Calculated properties

formula & space group & method & remark & magnetic moment [μB per atom] \\
\hline
orthorhombic Dy4 Ir1 Ni3 & Pmm2 & r2SCAN & 4f moments left out & 0.0 \\
Ce2Ni4AlSi3 & P-4m2 & r2SCAN & - & 0.0 \\